At the PBEsol level, CsBrF [No. 139] shows a bulk modulus K of 20 GPa.